DFT results

monoclinic Au(H5O2)(NO3)4·H2O in C2/c; r2SCAN+rVV10 shifted to the HSE06 gap; optical absorption edge at 1 μm⁻¹ (direct transitions only) 3.93 eV; calculated E_onset − Eg 0.04 eV; optical absorption edge at 10 μm⁻¹ (direct transitions only) 4.14 eV; direct-transition absorption coefficient α(589 nm) 0.00 per μm; theoretical maximum power conversion efficiency of a 0.5 μm thick solar cell from direct absorption 0.0 %
rhombohedral YAuO2 (yttrium gold oxide) in R-3m; r2SCAN shifted to the HSE06 gap; optical absorption edge at 1 μm⁻¹ (direct transitions only) 3.61 eV; calculated E_onset − Eg 0.00 eV; optical absorption edge at 10 μm⁻¹ (direct transitions only) 3.70 eV; direct-transition absorption coefficient α(589 nm) 0.00 per μm; theoretical maximum power conversion efficiency of a 0.5 μm thick solar cell from direct absorption 0.8 %
monoclinic C11H11N3 in C2; r2SCAN+rVV10 shifted to the HSE06 gap; optical absorption edge at 1 μm⁻¹ (direct transitions only) 2.85 eV; calculated E_onset − Eg 0.03 eV; optical absorption edge at 10 μm⁻¹ (direct transitions only) 2.90 eV; direct-transition absorption coefficient α(589 nm) 0.00 per μm; theoretical maximum power conversion efficiency of a 0.5 μm thick solar cell from direct absorption 5.6 %
rhombohedral As1 Br3 O4 Pb3 in R3m; r2SCAN shifted to the HSE06 gap + SOC; optical absorption edge at 1 μm⁻¹ (direct transitions only) 3.89 eV; calculated E_onset − Eg 0.08 eV; optical absorption edge at 10 μm⁻¹ (direct transitions only) 4.18 eV; direct-transition absorption coefficient α(589 nm) 0.00 per μm; theoretical maximum power conversion efficiency of a 0.5 μm thick solar cell from direct absorption 0.1 %